First-principles data

We ran RPBE//r2SCAN+rVV10 on the reaction Hf(OCH3)4* → Hf vacancy + Hf(OCH3)4(g) at a top Hf atom (originally bonded to 6 F) on amorphous-phase HfF4 (cell area 1.39 nm²) (remark: not checked against measurements; a state may be metastable; one site of one small amorphous model) and found that its etch product desorption energy is 0.59 eV.

When gaseous SiH3(NSi2H6) (name: trisilylamine (TSA)) is calculated with binary-encounter-Bethe (BEB) theory on Hartree-Fock orbitals with an ωB97M-V threshold (remark: this method missed its lab check), the maximum of the total ionization cross section σ_ion(E) for electron collisions is 13.8 Å².